First-principles data

Compound; Space group; Theory; Density [g/cm³]; Energy above competing phases [meV/atom]; Cohesive energy [eV/atom]
tetragonal Gd2Ti2O5Se2; I4/mmm; r2SCAN; 6.11; -8; 6.41